Computed values

crystal, space group, functional, result, measured
NaNO3, Cc, r2SCAN, calculated density 2.25 g/cc; cohesive energy per atom 3.85 eV/atom, "NaNO3 (R-3c): cohesive energy 1795.4 kJ/mol (enthalpy of atomisation at 298 K); NaNO3 (soda niter, R-3c): density 2.261 g/cm³ (from X-ray cell)"
ordered W0.5Mo0.5Te2, P-6m2, optB86b-vdW, E_form -0.1 eV/atom, -
SrSn(CO3)2, R3m, r2SCAN, calculated density 4.29 g/cc; formation energy with respect to competing phases 126 meV per atom; cohesive energy per atom 5.60 eV/atom, -
Sc2NiZn, Fm-3m, PBEsol, electron-phonon resistivity at 300 K 28 μΩ·cm, -
Ti4GaAlN2, P-6m2, anisotropic Eliashberg theory in r2SCAN, "Tc (anisotropic Eliashberg, r2SCAN) 0.0 K", -
CaMg, Pm-3m, LDA, computed band-gap energy 0.0 eV, -
Li4ZnO3, I-4m2, r2SCAN+rVV10, cell volume per atom 9 A^3/atom, -
RbK2Ba3P3, Amm2, "r2SCAN, of the electrons alone, at long wavelengths", optical birefringence 0.053; RI 2.657, -